With r2SCAN on HSE06 geometries, we obtain for the Ti_Al–Ga_Al complex in wurtzite aluminum nitride (charge 0, spin 1/2, about C1 symmetry, nucleus: N with 2 Al at 1.87 Å, 1 Ga at 1.93 Å and 1 Ti at 2.05 Å, 2.05 Å from the atom with the most spin) (remark: in a test radical the isotropic part was over 25% off the all-electron value) a ¹⁴N isotropic hyperfine coupling constant of -1.91 MHz and a nitrogen-14 anisotropic hyperfine parameter (A∥ − a)/2 of 0.94 MHz. Calculations on the V_B–Mg_B complex in zincblende boron nitride (charge -1, spin 1/2, about C1 symmetry, nucleus: N with 3 B at 1.51 to 1.53 Å, with the most spin) with DFT-HSE06 (remark: the ground state is unsure) yield a ¹⁴N isotropic hyperfine coupling constant of 45.2 MHz, a nitrogen-14 anisotropic hyperfine parameter (A∥ − a)/2 of 32.6 MHz, a ¹⁴N nuclear quadrupole coupling constant of 2.25 MHz, an EFG asymmetry (V_xx − V_yy)/V_zz of 0.06, a spin density integrated over the atom's Voronoi cell of 0.609 electrons and an atomic s spin population ρ_s (PAW sphere) of 0.024 electrons. With r2SCAN on HSE06 geometries, we obtain for the F_N–Ca_Ga complex in hexagonal gallium nitride (charge 0, spin 1/2, about C1 symmetry, nucleus: N with 4 Ga at 1.95 to 1.96 Å, 1.96 Å from the atom with the most spin) (remark: this charge is never the stable one; in a test radical the isotropic part was over 25% off the all-electron value) a ¹⁴N isotropic hyperfine coupling constant of 20.8 MHz and a nitrogen-14 anisotropic hyperfine parameter (A∥ − a)/2 of 2.27 MHz. Calculations on the Hf_Si–C_Si complex in β-silicon nitride (charge -3, spin 1/2, about C1 symmetry, nucleus: N with 3 Si at 1.69 to 1.81 Å, 2.67 Å from the atom with the most spin) with PBEsol on HSE06 geometries yield a ¹⁴N isotropic hyperfine coupling constant of 13.0 MHz, a nitrogen-14 anisotropic hyperfine parameter (A∥ − a)/2 of 1.34 MHz, a ¹⁴N nuclear quadrupole coupling constant of -2.03 MHz and a spin density integrated over the atom's Voronoi cell of 0.031 electrons.